r2SCAN gives Sc2N (space group P63/mmc) a heat of formation of -1.38 eV atom⁻¹. r2SCAN gives monoclinic GaSi4H3Se (space group P21/m) a heat of formation of -0.11 eV atom⁻¹. r²SCAN+rVV10 gives orthorhombic HfInCuS4 (space group Imma) a heat of formation of -1.12 eV atom⁻¹. r²SCAN+rVV10 predicts that CaPb2MgTe2O12 (space group I41md) has a heat of formation of -1.60 eV atom⁻¹. HSE06 predicts that Ga5IrSi3O15 (space group P21/m) has a heat of formation of -2.13 eV atom⁻¹. r²SCAN+rVV10 predicts that orthorhombic Bi3Sc4Te (space group Cmmm) has a heat of formation of -0.98 eV atom⁻¹. r2SCAN gives RbPt8Si8 (space group P422) a heat of formation of -0.67 eV atom⁻¹. r²SCAN+U gives orthorhombic V4HfO6 (space group Pnma) a heat of formation of -2.57 eV atom⁻¹. HSE06 predicts that monoclinic Ag2SiS3 (space group P21/c) has a heat of formation of -0.48 eV atom⁻¹. r2SCAN gives rhombohedral Zr5Sc2N8 (space group R-3m) a heat of formation of -1.86 eV atom⁻¹. r2SCAN predicts that trigonal PtReNb2B5 (space group P-3m1) has a heat of formation of -0.49 eV atom⁻¹. r²SCAN+rVV10 gives tetragonal Pt4CaO5 (space group I4/m) a heat of formation of -0.48 eV atom⁻¹. HSE06+D3 predicts that monoclinic GaBe2CuTe4 (space group Pc) has a heat of formation of -0.38 eV atom⁻¹. r²SCAN+U predicts that monoclinic Mn6BaO12 (space group C2/m) has a heat of formation of -2.12 eV atom⁻¹. HSE06 predicts that monoclinic MgLiNaSiTe4 (space group Pc) has a heat of formation of -0.74 eV atom⁻¹. r²SCAN+rVV10 predicts that monoclinic Ba2P2S6 (space group P21/c) has a heat of formation of -1.40 eV atom⁻¹.